r2SCAN-D4/SMD//B3LYP-D4 with 12 explicit outer waters predicts that the aqueous equilibrium [SiO(H2SiO4)(OH)2]²⁻ + H4SiO4 ⇌ [SiO(H2SiO4)(H3SiO4)(OH)]²⁻ + H2O (ligand, in any protonation state: silicate) (remark: not checked against measurements, and ωB97M-V/SMD's mean absolute error on binding constants is 1.8 log units) has a log K_eq at 25 °C of 4.4. ωB97M-V/C-PCM//B3LYP-D4 with no outer waters gives the equilibrium in water between reactants [SiO(OH)₃]⁻ + C₂H₄O₃ and products [Si(C₂H₂O₃)(OH)₃]⁻ + H₂O (ligand, in any protonation state: glycolate) (remark: not checked against measurements, and ωB97M-V/SMD's mean absolute error on binding constants is 8.1 log units) a log K_eq at 25 °C of 12.1. ωB97M-V/C-PCM//B3LYP-D4 with no outer waters predicts that the aqueous equilibrium [TaO(C2H4NO2)(OH)2(H2O)] + C2H5NO2 ⇌ [TaO(C2H4NO2)2(OH)(H2O)] + H2O (ligand, in any protonation state: glycinate) (remark: not checked against measurements, and ωB97M-V/SMD's mean absolute error on binding constants is 8.1 log units) has a log K_eq at 25 °C of 5.2. DLPNO-CCSD(T)/CBS//B3LYP-D4 plus ωB97M-V/SMD solvation with no outer waters predicts that the aqueous equilibrium [BF(OH)3]⁻ + HF ⇌ [BF2(OH)2]⁻ + H2O (remark: not checked against measurements, and ωB97M-V/SMD's mean absolute error on binding constants is 8.1 log units) has a log K_eq at 25 °C of 9.1. ωB97M-V/C-PCM//B3LYP-D4 with no outer waters predicts that the reaction [Ti(OH)₄(H₂O)₂] + H₃PO₄ ⇌ [TiO(HPO₄)(H₂O)₄] + H₂O in aqueous solution (ligand, in any protonation state: phosphate) (remark: not checked against measurements, and ωB97M-V/SMD's mean absolute error on binding constants is 8.1 log units) has a log K_eq at 25 °C of 3.5. PBE0-D3(BJ)/SMD//B3LYP-D4 with no outer waters gives the reaction [WOF₃(H₂O)₂] + HF ⇌ [WF₄(OH)(H₂O)] + H₂O in aqueous solution (remark: not checked against measurements, and ωB97M-V/SMD's mean absolute error on binding constants is 8.1 log units) a log K_eq at 25 °C of -2.2. PBE0-D3(BJ)/SMD//B3LYP-D4 with no outer waters gives the aqueous equilibrium [Zr(OH)2(H2O)6]²⁺ + H4SiO4 ⇌ [Zr(H3SiO4)(OH)(H2O)6]²⁺ + H2O (ligand, in any protonation state: silicate) (remark: not checked against measurements, and ωB97M-V/SMD's mean absolute error on binding constants is 8.1 log units) a log K_eq at 25 °C of 2.5. PBE0-D3(BJ)/SMD//B3LYP-D4 with no outer waters gives the binding of H₃PO₄ to [MoO₂(OH)₂(H₂O)] in water to give [MoO₂(H₂PO₄)(OH)(H₂O)₂] (ligand, in any protonation state: phosphate) (remark: not checked against measurements, and ωB97M-V/SMD's mean absolute error on binding constants is 8.1 log units) a log K_eq at 25 °C of 0.7. ωB97M-V/SMD//B3LYP-D4 with 12 explicit outer waters predicts that the reaction [Ti(OH)₄(H₂O)₂] + HSO₄⁻ + H⁺ ⇌ [TiO(SO₄)(H₂O)₄] + H₂O in aqueous solution (ligand, in any protonation state: sulfate) (remark: not checked against measurements, and ωB97M-V/SMD's mean absolute error on binding constants is 1.8 log units) has a log K_eq at 25 °C of 10.3 and a ΔG°_rxn(25 °C) of -59.0 kJ mol⁻¹. r2SCAN-D4/SMD//B3LYP-D4 with no outer waters gives the reaction [Zr(C₂H₃O₂)(OH)₃(H₂O)₂] + C₂H₄O₂ ⇌ [Zr(C₂H₃O₂)₂(OH)₂(H₂O)] + 2 H₂O in aqueous solution (ligand, in any protonation state: acetate) (remark: not checked against measurements, and ωB97M-V/SMD's mean absolute error on binding constants is 8.1 log units) a log K_eq at 25 °C of 3.4. ωB97M-V/C-PCM//B3LYP-D4 with no outer waters gives the reaction [Hf(C₂H₃O₂)(OH)₃(H₂O)₂] + C₂H₄O₂ ⇌ [Hf(C₂H₃O₂)₂(OH)₂(H₂O)₂] + H₂O in aqueous solution (ligand, in any protonation state: acetate) (remark: not checked against measurements, and ωB97M-V/SMD's mean absolute error on binding constants is 8.1 log units) a log K_eq at 25 °C of 3.1. PBE0-D3(BJ)/SMD//B3LYP-D4 with 12 explicit outer waters gives the reaction [Zr(OH)₄(H₂O)₂] + HF ⇌ [ZrF(OH)₃(H₂O)₂] + H₂O in aqueous solution (remark: not checked against measurements, and ωB97M-V/SMD's mean absolute error on binding constants is 1.8 log units) a log K_eq at 25 °C of 5.4. ωB97M-V/SMD//B3LYP-D4 with 12 explicit outer waters plus a DLPNO-CCSD(T) correction found without them gives the aqueous-phase addition reaction [MoO₄]²⁻ + C₃H₄O₄ → [MoO₃(C₃H₂O₄)(H₂O)]²⁻ (ligand, in any protonation state: malonate) (remark: not checked against measurements, and ωB97M-V/SMD's mean absolute error on binding constants is 1.8 log units) a log K_eq at 25 °C of 7.4. ωB97M-V/SMD//B3LYP-D4 with 12 explicit outer waters gives the aqueous equilibrium [Hf(OH)2(H2O)6]²⁺ + Cl⁻ + H⁺ ⇌ [HfCl(OH)(H2O)6]²⁺ + H2O (remark: not checked against measurements, and ωB97M-V/SMD's mean absolute error on binding constants is 1.8 log units) a log K_eq at 25 °C of -0.8 and a ΔG°_rxn(25 °C) of 4.6 kJ mol⁻¹. r2SCAN-D4/SMD//B3LYP-D4 with 12 explicit outer waters gives the equilibrium in water between reactants [B(OH)₄]⁻ + HF and products [BF(OH)₃]⁻ + H₂O (remark: not checked against measurements, and ωB97M-V/SMD's mean absolute error on binding constants is 1.8 log units) a log K_eq at 25 °C of 4.5. r2SCAN-D4/SMD//B3LYP-D4 with no outer waters and a literature proton hydration energy predicts that the reaction [Hf(OH)₄(H₂O)₂] + HCO₃⁻ + H⁺ ⇌ [Hf(CO₃)(OH)₂(H₂O)₃] + H₂O in aqueous solution (ligand, in any protonation state: carbonate) (remark: not checked against measurements, and ωB97M-V/SMD's mean absolute error on binding constants is 8.1 log units) has a log K_eq at 25 °C of 11.0.